crystal & functional & remark & segregation energy relative to the same defect in bulk NiAl (negative = favourable) [eV] \\
\hline
diffusion of the pair of substitutional Ag and a vacancy on Ni sites along the Σ5 (310)[001] symmetric tilt grain boundary in CsCl-type NiAl & RPBE & not checked against measurements & -1.44 \\